{"compound": "Mo1 Te4 W1", "system": "isolated sheet, +0.8% biaxial strain in its plane", "method": "DFT-HSE06", "calculated E_gap [eV]": 1.46}
{"compound": "cubic SrTiO3", "system": "at 2 GPa", "method": "DFT-PBEsol", "calculated E_gap [eV]": 1.83, "measured": "SrTiO3 (perovskite, Pm-3m) at ambient pressure: band gap 3.25 eV (indirect)"}
{"compound": "trigonal Al1 B1 Ga1 N3", "space_group": "P3m1", "method": "GW (G₀W₀@PBEsol)", "calculated E_gap [eV]": 4.19}
{"compound": "Ga2CS", "space_group": "R3m", "system": "+1% uniaxial strain along [0001]", "method": "DFT-PBE", "calculated E_gap [eV]": 0.93}
{"compound": "cubic Ag1 Al1 Li2", "space_group": "Fm-3m", "method": "r²SCAN+rVV10", "calculated E_gap [eV]": 0.00}
{"compound": "monoclinic Ge1 O8 Sn3", "space_group": "C2/m", "system": "-1.5% uniaxial strain along [100]", "method": "DFT-PBEsol", "calculated E_gap [eV]": 0.37}
{"compound": "tetragonal O4 Si1 Ti1", "space_group": "I41md", "system": "at 6 GPa", "method": "DFT-r2SCAN", "calculated E_gap [eV]": 2.11}
{"compound": "orthorhombic Al2 Ti1", "space_group": "Cmcm", "method": "DFT-PBEsol", "calculated E_gap [eV]": 0.00}
{"compound": "monoclinic Cd3TeO6", "system": "+3% biaxial strain in the (010) plane", "method": "HSE06@PBE", "calculated E_gap [eV]": 1.94}
{"compound": "rhombohedral Au1 F6 Li1", "space_group": "R-3", "method": "HSE06@PBE", "calculated E_gap [eV]": 4.39}
{"compound": "rhombohedral Ba1 O6 Sc2 Ti1", "space_group": "R32", "system": "at 10 GPa", "method": "DFT-PBE", "calculated E_gap [eV]": 2.10}
{"compound": "rhombohedral C1 Hf4 N4 Ti1", "space_group": "R3m", "system": "-3% biaxial strain in the (10-10) plane", "method": "DFT-PBE", "calculated E_gap [eV]": 0.00}